Simulation summary

r2SCAN meta-GGA gives Sc3Y2S4 (P-3m1) a 4d-projected electron count per Y site in the occupied bands of 2.3, a 3d-projected electron count per Sc site in the occupied bands of 1.9, a Sc 3d-band center vs. E_F (occupied states) of -2.28 eV, a 3p-projected electron count per S site in the occupied bands of 4.7 and a S 3p-band center vs. E_F (occupied states) of -5.48 eV.
r2SCAN meta-GGA predicts that Ga6Au2LaBa3 (P6/mmm) has a 5p-projected electron count per Ba site in the occupied bands of 6.0, a Ba 5p-band center vs. E_F (occupied states) of -13.62 eV, a 5d-projected electron count per La site in the occupied bands of 1.9, a La 5d-band center vs. E_F (occupied states) of -1.60 eV, a 4f-projected electron count per La site in the occupied bands of 0.1 and a La 4f-band center vs. E_F (occupied states) of -1.28 eV.
r2SCAN meta-GGA predicts that CdTlNaF6 (P4_2nm) has a 2p-projected electron count per F site in the occupied bands of 5.7 and an occupied F 2p band center relative to the valence band maximum of -1.53 eV.
r²SCAN+U predicts that Ca2TaMoO6 (C2/m) has a 5d-projected electron count per Ta site in the occupied bands of 2.4, an occupied Ta 5d band center relative to the valence band maximum of -5.32 eV, a 4d-projected electron count per Mo site in the occupied bands of 4.1, an occupied Mo 4d band center relative to the valence band maximum of -3.00 eV, a 2p-projected electron count per O site in the occupied bands of 5.1 and an occupied O 2p band center relative to the valence band maximum of -3.88 eV.
r²SCAN+rVV10 gives TlLiNaCl3 (P2_1/m) a 6s-projected electron count per Tl site in the occupied bands of 1.9, an occupied Tl 6s band center relative to the valence band maximum of -2.88 eV, a 6p-projected electron count per Tl site in the occupied bands of 0.7, a 3p-projected electron count per Cl site in the occupied bands of 5.7 and an occupied Cl 3p band center relative to the valence band maximum of -1.72 eV.
r²SCAN+rVV10 gives HgLiCsCl4 (P2_1/m) a 5p-projected electron count per Cs site in the occupied bands of 6.0, an occupied Cs 5p band center relative to the valence band maximum of -6.16 eV, a 5d-projected electron count per Hg site in the occupied bands of 10, an occupied Hg 5d band center relative to the valence band maximum of -5.25 eV, a 3p-projected electron count per Cl site in the occupied bands of 5.7 and an occupied Cl 3p band center relative to the valence band maximum of -1.30 eV.
r²SCAN+rVV10 predicts that Cs2RuBr5Cl (I4mm) has a 5p-projected electron count per Cs site in the occupied bands of 6.0, an occupied Cs 5p band center relative to the valence band maximum of -7.17 eV, a 4d-projected electron count per Ru site in the occupied bands of 6.4, an occupied Ru 4d band center relative to the valence band maximum of -3.28 eV, a 4p-projected electron count per Br site in the occupied bands of 5.4 and an occupied Br 4p band center relative to the valence band maximum of -2.20 eV.
r2SCAN meta-GGA gives ZrInNiS3 (P-1) a 3p-projected electron count per S site in the occupied bands of 4.6 and a S 3p-band center vs. E_F (occupied states) of -3.84 eV.
r2SCAN meta-GGA predicts that VCoP (Pnma) has a 3d-projected electron count per V site in the occupied bands of 4.1, a V 3d-band center vs. E_F (occupied states) of -2.27 eV, a 3d-projected electron count per Co site in the occupied bands of 7.9, a Co 3d-band center vs. E_F (occupied states) of -2.53 eV, a 3p-projected electron count per P site in the occupied bands of 3.8 and a P 3p-band center vs. E_F (occupied states) of -5.65 eV.
r2SCAN meta-GGA predicts that Pb4ZrTi3O12 (I4mm) has a 6s-projected electron count per Pb site in the occupied bands of 1.8, an occupied Pb 6s band center relative to the valence band maximum of -5.62 eV, a 6p-projected electron count per Pb site in the occupied bands of 0.9, an occupied Pb 6p band center relative to the valence band maximum of -3.43 eV, a 4d-projected electron count per Zr site in the occupied bands of 1.8 and an occupied Zr 4d band center relative to the valence band maximum of -3.79 eV.
r2SCAN meta-GGA gives IrGaLi4O6 (C2) a 4s-projected electron count per Ga site in the occupied bands of 0.5, an occupied Ga 4s band center relative to the valence band maximum of -6.53 eV, a 4p-projected electron count per Ga site in the occupied bands of 0.7, an occupied Ga 4p band center relative to the valence band maximum of -5.19 eV, a 5d-projected electron count per Ir site in the occupied bands of 6.4 and an occupied Ir 5d band center relative to the valence band maximum of -4.47 eV.
r2SCAN meta-GGA predicts that Ru2LuSi2 (I4/mmm) has a 5d-projected electron count per Lu site in the occupied bands of 2.0, a Lu 5d-band center vs. E_F (occupied states) of -3.04 eV, a 4f-projected electron count per Lu site in the occupied bands of 14, a Lu 4f-band center vs. E_F (occupied states) of -4.96 eV, a 4d-projected electron count per Ru site in the occupied bands of 7.6 and a Ru 4d-band center vs. E_F (occupied states) of -2.54 eV.
r2SCAN meta-GGA predicts that C15 Co2Ti (Fd-3m) has a 3d-projected electron count per Ti site in the occupied bands of 2.9, a Ti 3d-band center vs. E_F (occupied states) of -2.26 eV, a 3d-projected electron count per Co site in the occupied bands of 7.8 and a Co 3d-band center vs. E_F (occupied states) of -2.86 eV.
r2SCAN meta-GGA predicts that SnV4C2S (P-6m2) has a 2p-projected electron count per C site in the occupied bands of 3.4, a C 2p-band center vs. E_F (occupied states) of -4.57 eV, a 3p-projected electron count per S site in the occupied bands of 4.6 and a S 3p-band center vs. E_F (occupied states) of -5.75 eV.
r²SCAN+rVV10 gives SrN2Br2 (C2/m) a 2p-projected electron count per N site in the occupied bands of 3.0, an occupied N 2p band center relative to the valence band maximum of -4.26 eV, a 4p-projected electron count per Br site in the occupied bands of 5.7 and an occupied Br 4p band center relative to the valence band maximum of -0.72 eV.
r²SCAN+rVV10 gives C12H14N2OS (P-1) a 2p-projected electron count per N site in the occupied bands of 3.5, an occupied N 2p band center relative to the valence band maximum of -4.93 eV, a 3p-projected electron count per S site in the occupied bands of 3.9 and an occupied S 3p band center relative to the valence band maximum of -3.15 eV.
r2SCAN meta-GGA gives Mo3Lu2O12 (P-42_1m) a 5d-projected electron count per Lu site in the occupied bands of 1.1, an occupied Lu 5d band center relative to the valence band maximum of -2.88 eV, a 4f-projected electron count per Lu site in the occupied bands of 14, an occupied Lu 4f band center relative to the valence band maximum of -1.58 eV, a 4d-projected electron count per Mo site in the occupied bands of 3.4 and an occupied Mo 4d band center relative to the valence band maximum of -3.68 eV.
r2SCAN meta-GGA predicts that InAg2Cs3F9 (P-3m1) has a 5p-projected electron count per Cs site in the occupied bands of 5.9, a Cs 5p-band center vs. E_F (occupied states) of -6.90 eV, a 4d-projected electron count per Ag site in the occupied bands of 9.6, an Ag 4d-band center vs. E_F (occupied states) of -2.21 eV, a 5s-projected electron count per In site in the occupied bands of 0.4 and an In 5s-band center vs. E_F (occupied states) of -6.79 eV.
r2SCAN meta-GGA gives Ag7Te3S (Cm) a 4d-projected electron count per Ag site in the occupied bands of 9.9, an Ag 4d-band center vs. E_F (occupied states) of -4.05 eV, a 5s-projected electron count per Te site in the occupied bands of 1.9, a Te 5s-band center vs. E_F (occupied states) of -11.33 eV, a 5p-projected electron count per Te site in the occupied bands of 4.7 and a Te 5p-band center vs. E_F (occupied states) of -2.70 eV.
r2SCAN meta-GGA predicts that IrMg2Ca (Pnma) has a 5d-projected electron count per Ir site in the occupied bands of 8.9 and an Ir 5d-band center vs. E_F (occupied states) of -2.13 eV.
r²SCAN+rVV10 predicts that In3SiF7 (Cm) has a 5s-projected electron count per In site in the occupied bands of 1.7, an occupied In 5s band center relative to the valence band maximum of -1.94 eV, a 5p-projected electron count per In site in the occupied bands of 0.6, an occupied In 5p band center relative to the valence band maximum of -3.86 eV, a 3p-projected electron count per Si site in the occupied bands of 0.7 and an occupied Si 3p band center relative to the valence band maximum of -7.58 eV.
r²SCAN+rVV10 predicts that C13H14ClN (P2_1) has a 2p-projected electron count per C site in the occupied bands of 2.9, an occupied C 2p band center relative to the valence band maximum of -4.85 eV, a 1s-projected electron count per H site in the occupied bands of 0.6, an occupied H 1s band center relative to the valence band maximum of -6.24 eV, a 2p-projected electron count per N site in the occupied bands of 3.8 and an occupied N 2p band center relative to the valence band maximum of -8.19 eV.
r2SCAN meta-GGA gives Ga2RhY6 (P-62m) a 4d-projected electron count per Y site in the occupied bands of 2.0, an Y 4d-band center vs. E_F (occupied states) of -1.44 eV, a 4d-projected electron count per Rh site in the occupied bands of 8.4, a Rh 4d-band center vs. E_F (occupied states) of -2.50 eV, a 4s-projected electron count per Ga site in the occupied bands of 1.2 and a Ga 4s-band center vs. E_F (occupied states) of -6.10 eV.
r2SCAN meta-GGA gives Fe5TaZr4 (P4/mmm) a 4d-projected electron count per Zr site in the occupied bands of 3.2, a Zr 4d-band center vs. E_F (occupied states) of -2.20 eV, a 5d-projected electron count per Ta site in the occupied bands of 4.0, a Ta 5d-band center vs. E_F (occupied states) of -2.68 eV, a 3d-projected electron count per Fe site in the occupied bands of 6.9 and a Fe 3d-band center vs. E_F (occupied states) of -1.73 eV.